DFT results

According to r2SCAN+rVV10, a shorted MIM capacitor with a wurtzite Al0.75Y0.25N(0001) dielectric and Cu(111) electrodes (8 cation planes thick, ordered alloy with zigzag chains of the rarer cation, fcc Cu strained to fit the film, abrupt single-domain model, at the interface that the polarization points toward) (remark: not checked against measurements) has an interfacial Al–Cu contact density (Al in the film, Cu in the electrode) of 18.8 per nm², a minimum distance between Al in the film and Cu in the electrode of 2.56 Å, a mean interfacial bond length between film Al and electrode Cu of 2.71 Å, an interfacial Y–Cu contact density (Y in the film, Cu in the electrode) of 18.8 per nm², a minimum distance between Y in the film and Cu in the electrode of 2.67 Å and a mean interfacial bond length between film Y and electrode Cu of 3.27 Å.